According to r2SCAN meta-GGA, Ba3MnNb2O9 (P-3m1) has a theoretical band-gap energy of 1.4 eV.
At the r2SCAN meta-GGA level, cubic dicalcium germanide shows an enthalpy of formation of -0.7 eV atom⁻¹.
According to r²SCAN+rVV10, the (111) surface plane of ScZr2Sb (P42/mmc) has a surface energy of 1.5 J/m^2.
According to r2SCAN meta-GGA, the (11-1) surface of Pb3Fe2Te2O12 (Cc) has a surface energy of 0.6 J/m^2.
According to r²SCAN+rVV10, KLiTe2 (I-4m2) has a cell volume per atom of 32 Å³ per atom.
At the r2SCAN meta-GGA level, the (116) surface plane of ZrCu2Al5 (I4/mmm) shows a work function Φ of 4.2 eV.
At the r2SCAN meta-GGA level, interstitial P in β-ZrSi (Cmcm) shows an interstitial phosphorus binding energy of -3.04 eV, a ΔV_rel(P_i) of 20.5 Å^3 and a change in the cell's net magnetic moment due to a single phosphorus interstitial of 0.00 μ_B.
At the r2SCAN meta-GGA level, Ti3Re2Au (P4/mmm) shows a shear modulus μ of 78 GPa and a modulus of elasticity in tension of 208 GPa.
According to an optimally tuned hybrid (PBE-based), rock-salt SrO (Fm-3m) has a tuned percentage of short-range HF exchange of 26.5 % and a spread Ω of the Wannier function used in the optimal tuning of 1.36 Å².
At the r2SCAN meta-GGA level, Tb4SiSe3 (I4/mmm) shows a density of 7.67 g/cm³, an energy above the lowest-energy combination of other phases of -5 meV per atom and an electronic DOS g(E_F) of 0.32 per eV per atom.
According to r2SCAN meta-GGA, MgV5O10 (P-1) has a density of 4.50 g/cm³, an energy above the lowest-energy combination of other phases of 12 meV per atom, a cohesive energy per atom of 6.05 eV atom⁻¹ and an electronic DOS g(E_F) of 0.36 per eV per atom.
According to r²SCAN+rVV10, the (015) surface plane of Sr3Zn4Ge4 (Immm) has a surface energy of 1.0 J/m^2.
According to r2SCAN meta-GGA, Hf2Ni3Si4 (Cmce) has a cell volume per atom of 13 Å³ per atom.
At the HSE06 hybrid DFT level, SrY2F8 (C2/m) shows a theoretical smallest direct band-gap energy E_g,dir of 9.46 eV and a theoretical band gap with SOC of 9.41 eV.
According to DFT (PBEsol), ZrVSi (P4/nmm) has an enthalpy of formation of -0.8 eV atom⁻¹.
According to r2SCAN meta-GGA, ZrOsAs (Pnma) has a density of 11.88 g/cm³, an energy above the lowest-energy combination of other phases of 174 meV per atom, a cohesive energy per atom of 6.27 eV atom⁻¹ and an electronic DOS g(E_F) of 0.54 per eV per atom.
At the HSE06 hybrid DFT level, Lu15YV16O64 (I-4m2) shows a theoretical band-gap energy of 4.5 eV.
According to r2SCAN meta-GGA, CaGa2Te4 (Cccm) has a density of 5.13 g/cm³, an energy above the lowest-energy combination of other phases of 28 meV per atom and a cohesive energy per atom of 3.22 eV atom⁻¹.
According to r2SCAN meta-GGA, Nd2Zn2Te (R-3m) has an enthalpy of formation of -0.9 eV atom⁻¹.
At the r2SCAN meta-GGA level, Li4CrO5 (P-1) shows an enthalpy of formation of -2.0 eV atom⁻¹.
At the the study of a defect (r²SCAN, against HSE06's band edges) level, a Ta atom occupying a Te lattice site (Ta(Te)) in SrTe3O8 (P42/m) shows an E_f(defect) at E_F = (E_V + E_C)/2 for the most favorable chemical potentials of 2.62 eV.
According to HSE06 hybrid DFT, scheelite-type hafnium germanate (remark: without LO-TO splitting) has a highest optical phonon frequency at Γ of 811 cm^-1.
According to r2SCAN meta-GGA, La2NiIr (Amm2) has a bulk modulus K of 75 GPa.
At the r2SCAN meta-GGA level, InGaTe3 (Cc) shows an enthalpy of formation of -0.4 eV atom⁻¹.
According to r²SCAN+rVV10, the (111) surface plane of Li2Pb2S3 (C2/m) has a surface energy of 0.4 J/m^2.
According to HSE06 hybrid DFT, RaErAuTe3 (Cmcm) (remark: 4f levels left out) has a theoretical band-gap energy of 1.2 eV.
At the r²SCAN+rVV10 level, rubidium cadmium chloride (Pnma) shows a bulk modulus K of 25 GPa.
According to the study of a defect (r²SCAN, against HSE06's band edges), Rh on Zr's site in HfZrO4 (P21/c) has an E_f(defect) at E_F = (E_V + E_C)/2 for the most favorable chemical potentials of 0.23 eV.
According to r2SCAN meta-GGA, interstitial He in Zr3N4 (Pnma) has an interstitial helium binding energy of -1.62 eV, a ΔV_rel(He_i) of 3.0 Å^3 and a change in the cell's net magnetic moment due to a single helium interstitial of 0.00 μ_B.
At the r²SCAN+U level, Ni3Mo2O8(TeO3) (C2/m) shows a net magnetization of 0.0 μB/atom.
According to r2SCAN meta-GGA, the (112) surface of BaMg2GaSi (I4mm) has an adsorption energy of intact H2 (r²SCAN) of -0.08 eV.
At the r2SCAN meta-GGA level, MgIr2Al (Fm-3m) shows a shear modulus μ of 120 GPa and a modulus of elasticity in tension of 302 GPa.